DFT results

Formula, Space group, System, Theory, Remark, Result
niobium vanadium boride (Nb3VB4), "Cm, No. 8", -, DFT-PBEsol, -, density of states within about 0.4 eV of the Fermi energy 0.282 states/eV per atom; ΔH_mix relative to NbB (Cmcm) and VB (Cmcm) 40.12 meV/atom
MoSi2-type Ti2Pd, "I4/mmm, No. 139", "strontium substitutional on titanium, 1 in 18", DFT (r2SCAN), -, energy of substitution 3.29 eV
yttrium ruthenium iridium boride (YRuIrB2), "I-4m2, No. 119", "nickel substitutional on ruthenium, 1 in 5", DFT-PBEsol, -, energy of substitution -0.02 eV
intermetallic Ti2TaSn, "P4_2/mmc, No. 131", "neutral missing tantalum atom, 32-atom cell, from the pure elements", DFT (LDA), doubtful: it includes the strain energy of another functional's geometry, ΔEf 1.71 eV